When Ni<sub>2</sub>CoRu<sub>3</sub> [No. 47] is calculated with LDA (VWN), the density of states within about 0.2 eV of the Fermi level is 1.409 states/eV per atom, the spin polarisation near the Fermi level is -6.37 % and the largest spin moment on one atom is 0.783 μB.
When CrWVTa<sub>3</sub> [No. 44] is calculated with HSE06, the volume is 16 Å³ per atom.
We ran PBEsol on Ga<sub>3</sub>Mg<sub>6</sub>Si<sub>2</sub>Ge [No. 5] (-0.8% (001) biaxial strain) and found that its density of states within about 0.4 eV of the Fermi level is 0.228 states/eV per atom, its energy relative to the unstrained cell is 1.027 meV/atom and its mean in-plane stress, positive in tension is -1.109 GPa.
When A15 PtMo<sub>3</sub> is calculated with r2SCAN, the shear modulus (Hill average) is 88.48 GPa, the Young's modulus (Hill average) is 240.5 GPa, the elastic constant C11 is 517.9 GPa, the elastic constant C12 is 167.9 GPa, the elastic constant C44 is 53.95 GPa and the Poisson's ratio (Hill average) is 0.359.
When ordered In<sub>0.75</sub>Al<sub>0.25</sub>As [No. 6] is calculated with CHGNet 0.3.0 (machine-learned potential) (remark: without LO-TO splitting), the top optical phonon is 238 cm⁻¹.
We ran AM05 on ordered Mg<sub>0.5</sub>Hg<sub>0.5</sub>S [No. 26] and found that its volume is 24 Å³ per atom.
We ran LDA on InHg<sub>2</sub>CuTeS<sub>3</sub> [No. 1] and found that its volume is 24 Å³ per atom.
We ran MACE-MPA-0 (machine-learned potential) on VK<sub>3</sub>O<sub>8</sub> [No. 121] and found that its volume is 15 Å³ per atom.
When Pt<sub>3</sub>TiZr<sub>2</sub>GeSi<sub>2</sub> [No. 44] (shear strain of +2.25% between the [010] and [001] directions) is calculated with GLLB-SC, the calculated smallest direct gap is 1.747 eV.
We ran PBEsol on In<sub>2</sub>YRbF<sub>6</sub> [No. 146] (at 1.5 gigapascals) and found that its change in volume is -10.57 %.
As measured, NiS (millerite, R3m) has a formation enthalpy of -0.44 eV/atom (298 K). When nickel sulphide [No. 216] is calculated with LDA, the energy of formation is -0.5 eV per atom.
When B<sub>5</sub>P<sub>3</sub>Sb<sub>2</sub> [No. 160] is calculated with r2SCAN, the calculated smallest direct gap is 1.304 eV.
When ordered Mg<sub>0.5</sub>Zn<sub>0.25</sub>Cd<sub>0.25</sub>Te [No. 6] is calculated with LDA (remark: doubtful: it includes the strain energy of another functional's geometry), the energy of formation is -0.6 eV per atom.
When Zn<sub>3</sub>Hg<sub>3</sub>Se<sub>4</sub>Te<sub>2</sub> [No. 8] is calculated with optB88-vdW, the volume is 29 Å³ per atom.
We ran r2SCAN on Mo<sub>3</sub>N [No. 187] and found that its density of states within about 0.2 eV of the Fermi level is 1.132 states/eV per atom and its mean Fermi velocity is 2.868 10⁵ m/s.
We ran r2SCAN+D3(BJ) on ordered Al<sub>0.5</sub>In<sub>0.5</sub>GaO<sub>3</sub> [No. 8] and found that its volume is 11 Å³ per atom.
When GaCuW<sub>2</sub> [No. 47] is calculated with HSE06, the density of states within about 0.2 eV of the Fermi level is 0.365 states/eV per atom.
When hafnium tritelluride [No. 11] is calculated with LDA, the density of states within about 0.4 eV of the Fermi level is 0.338 states/eV per atom.
When V<sub>3</sub>Ba<sub>2</sub>O<sub>9</sub> [No. 4] (+0.75% uniaxial strain parallel to [001]) is calculated with PBEsol, the largest spin moment on one atom is 0.714 μB, the energy relative to the unstrained cell is 0.225 meV/atom and the uniaxial stress, positive in tension is 0.662 GPa.
We ran HSEsol on Ir2TiGa [Fm-3m] and found that its calculated band gap is 0.0 eV.
We ran PBEsol on InGa4P5 [R3m] (+2% uniaxial strain along [0001]) and found that its energy relative to the unstrained cell is 3.866 meV/atom and its uniaxial stress, positive in tension is 2.931 GPa.
We ran PET-OMat-S (machine-learned potential) on MgSeO4 [Pmn21] and found that its shear modulus (Hill average) is 35.29 GPa, its Young's modulus (Hill average) is 89.15 GPa, its Poisson's ratio (Hill average) is 0.263, its longitudinal speed of sound in a polycrystal is 5.421 km/s, its transverse speed of sound in a polycrystal is 3.073 km/s and its elastic Debye temperature is 439.6 K.
When GaRhRuHf [No. 216] (+1.5% (001) biaxial strain) is calculated with HSE06, the volume is 15 Å³ per atom.
When AcLi<sub>2</sub>NaP<sub>2</sub> [No. 164] is calculated with SCAN+rVV10 (remark: doubtful: the cell isn't fully relaxed), the volume is 20 Å³ per atom.
When Nb5Ir [Cmmm] is calculated with r2SCAN+SOC, the density of states within about 0.2 eV of the Fermi level is 0.704 states/eV per atom.
We ran HSE06 on SrLiP [No. 194] (at the lattice parameters of LiSrAs) and found that its mean distance to the nearest neighbour is 2.823 Å and its mean distance from the P site to its 3 nearest neighbours is 2.585 Å.
We ran rVV10 on SnVS4 [R3m] and found that its density of states within about 0.2 eV of the Fermi level is 0.328 states/eV per atom, its spin polarisation near the Fermi level is -2.18 % and its largest spin moment on one atom is 1.070 μB.
We ran HSE06 on Mn<sub>2</sub>Ge [No. 194] (+0.5% (0001) biaxial strain) and found that its net moment is 2.8 μB per atom.
We ran r2SCAN on ordered SrAl<sub>0.5</sub>In<sub>1.5</sub> [No. 8] and found that its electron-phonon coupling constant λ is 0.263 and its electrons' mean free path at 300 K is 11.57 nm.
When WNi2 [Cmcm] is calculated with SevenNet-0 (machine-learned potential), the energy of formation is -0.2 eV per atom.
We ran HSE06 on Ga<sub>4</sub>Co<sub>3</sub>V [No. 123] and found that its elastic constant C33 is 244.1 GPa, its elastic constant C44 is 128.4 GPa, its Poisson's ratio (Hill average) is 0.284, its longitudinal speed of sound in a polycrystal is 6.044 km/s, its transverse speed of sound in a polycrystal is 3.319 km/s and its elastic Debye temperature is 480.7 K.
We ran HSE06 on rubidium bisulfide [No. 87] and found that its calculated band gap is 4.4 eV.